First-principles data

Task: estimate the PBEsol result for Ga-site Si in Co7Ga in Fm-3m, cubic (site fraction 1/4) (remark: doubtful).
Answer: net spin moment of the cell 38.69 μB

Task: estimate the rev-vdW-DF2 result for MgW4Ir5(110) in P4/mmm, tetragonal (film thickness 7.9 Å).
Answer: density of states within about 0.2 eV of the Fermi level 0.903 states/eV per atom

Task: estimate the MS-B86bl result for vanadium-site W (site 1 of 3) in V5Mo in P-3m1, trigonal (site fraction 1/30) (remark: doubtful: it includes the strain energy of another functional's geometry).
Answer: substitution energy -0.21 eV

Task: estimate the HSE06 result for Ba4Ta2O9 in P63/m.
Answer: calculated widest gap near the Fermi level 5.615 eV and calculated gap between filled and empty levels 5.615 eV

Q: What does PET-OMat-S (machine-learned potential) give for MnNi3(0001) in P6_3/mmc, hexagonal (film thickness 4.0 Å)?
A: The surface energy is 1.94 J/m².

Q: What does PET-OMAD-S (machine-learned potential) give for the (100) surface of InGaN2 in Pmc21 (8.3 Å film)?
A: The surface energy is 1.53 J/m².

Task: estimate the PBEsol result for a neutral O-site vacancy (site 3 of 6) in MgCd3Zn2O6 in Pm, monoclinic (relative to the pure elements, supercell of 24 atoms).
Answer: formation energy 2.53 eV

Q: What does PBEsol+DMFT give for a (001) film of WCr (about 12 Å thick)?
A: The largest lasting moment of a d shell in the paramagnet is 0.229 μB, the largest instantaneous moment of a d shell is 1.926 μB and the mass enhancement of the quasiparticles is 1.129.

Q: What does PET-OMat-S (machine-learned potential) give for a neutral native Rh interstitial in La6RhZn2 in P-62m, hexagonal (relative to the pure elements, supercell of 27 atoms)?
A: The formation energy is -1.17 eV.

Q: What does r2SCAN+rVV10 give for MnGeCl4 in C2/m, monoclinic?
A: The mean spacing of the layers is 5.789 Å.

Q: What does HSE06 give for TaSi7C8 in Cm, monoclinic?
A: The density of states within about 0.4 eV of the Fermi level is 0.105 states/eV per atom.

Task: estimate the r²SCAN result for Sr2RhPtN in P4/mmm, tetragonal.
Answer: lattice constant a 5.345 Å and lattice constant c 3.730 Å

Q: What does rVV10 give for a neutral S-site vacancy (site 5 of 6) in ordered Hf0.75Zr0.25S1.5Se0.5 in P3m1, trigonal (supercell of 36 atoms) (remark: doubtful)?
A: The net spin moment of the cell is 0.128 μB and the largest spin moment on one atom is 0.020 μB.

Task: estimate the r2SCAN+SOC result for NbIr3 in Pm-3m.
Answer: density of states within about 0.4 eV of the Fermi level 0.411 states/eV per atom

Task: estimate the r2SCAN+SOC result for V5Sb4 in I4/m.
Answer: density of states within about 0.4 eV of the Fermi level 0.686 states/eV per atom

Q: What does HSE06 give for Ag3Cu2Al3 in P3m1, trigonal?
A: The density of states within about 0.4 eV of the Fermi level is 0.255 states/eV per atom.